First-principles data

With PBEsol ΔSCF on r2SCAN+rVV10 geometries, we obtain for a surface Cu atom (bonded to 9 Cu, and to Si of the adsorbate; level with the adsorbate-free surface's top heavy atom; one of 2 alike) beside the adsorbed product of the step SiH3(NiPr2) → SiH3* + NiPr2* on adsorbate-free Cu (111) facet (adsorbed at a surface density of 1.14 × 10¹⁴ per cm²) (remark: its lab check passed, but had no case like this; the product may have lower forms) a Cu 2p3/2 core-level binding energy (CLBE, Fermi-level reference, aligned to one measured peak) of 932.86 eV and a copper 2p3/2 core-electron binding energy shift (ΔCEBE) from the same level in the substrate of 0.05 eV.